Computed values

1. cubic Ca<sub>2</sub>AuSb in Fm-3m, cubic, share: 40: HSE06 with 40% exact exchange HSE06 band gap with 40% exact exchange 0.47 eV